According to rev-vdW-DF2//PBE0-D3(BJ), the gas-phase reaction MoF4 → MoF3 + F has a reaction enthalpy at 298 K of 479.6 kJ/mol. At the PW6B95-D3(BJ)//ωB97X-D3(BJ) level, the protolytic elimination of HBr from BBr₃ + HI to form BBr₂I in the gas phase shows a reaction enthalpy at 298 K of 14.9 kJ/mol. At the r2SCAN-D4//PBE0-D3(BJ) level, the gas-phase reaction CH3C(CH2)CCH → CH2CCCH + CH3 shows a reaction enthalpy at 298 K of 329.6 kJ/mol. At the CCSD(T)//PBE0-D3(BJ) level, the gas-phase reaction BH2(NEtMe) → BH2(NHMe) + C2H4 (remark: not checked against measurements) shows a reaction enthalpy at 298 K of 79.3 kJ/mol. According to ωB97M-V//ωB97X-D3(BJ), the gas-phase oxidative addition of H₂O to NiCl₂ to form NiH(OH)Cl₂ (remark: this method missed its lab check on transition metals' reaction enthalpies; spin-contaminated; a species has a lower, rearranged form) has a reaction enthalpy at 298 K of 285.7 kJ/mol, a Gibbs energy of reaction at 100 °C and 1 bar of 332.7 kJ/mol, a Gibbs energy of reaction at 200 °C and 1 bar of 344.9 kJ/mol, a Gibbs energy of reaction at 300 °C and 1 bar of 356.8 kJ/mol and a Gibbs energy of reaction at 400 °C and 1 bar of 368.5 kJ/mol. At the CCSD(T)//PBE0-D3(BJ) level, the gas-phase reaction Ni(tmeda)Cl2 → Ni(CH3N(CH2)CH2CH2N(CH3)CH3)Cl + HCl (tmeda: tetramethylethylenediamine) (remark: not checked against measurements; the program warned about an electronic state; a ground state's spin is unsure) shows a reaction enthalpy at 298 K of 239.1 kJ/mol. According to RPBE//PBE0-D3(BJ), the gas-phase reaction SiBr3I → SiBr3 + I has a reaction enthalpy at 298 K of 237.8 kJ/mol. At the ωB97M(2)//PBE0-D3(BJ) level, the gas-phase reaction BCl2(OiPr) → BHCl2 + Me2CO (remark: not checked against measurements) shows a reaction enthalpy at 298 K of 188.6 kJ/mol. According to ωB97M(2)//PBE0-D3(BJ), the gas-phase reaction SiHF3 → SiF3 + H (remark: not checked against measurements) has a reaction enthalpy at 298 K of 419.0 kJ/mol. According to PBE0-D3(BJ)//ωB97X-D3(BJ), the gas-phase reaction HfCl4 + Si(CH3)(OSiH3)3 → Hf(CH3)Cl3 + SiCl(OSiH3)3 (second reactant: a molecular model of a methyl; surface modeled: a low-k organosilicate) (remark: not checked against measurements) has a reaction enthalpy at 298 K of 95.0 kJ/mol. At the ωB97M(2)//PBE0-D3(BJ) level, the gas-phase reaction YF3 + H2O → YF2(OH) + HF (remark: not checked against measurements) shows a reaction enthalpy at 298 K of 53.1 kJ/mol. According to RPBE//PBE0-D3(BJ), the gas-phase reaction NbH3Cp2 → NbH2(cyclo[CCHCHCHCH])Cp + H2 (remark: not checked against measurements) has a reaction enthalpy at 298 K of 216.3 kJ/mol.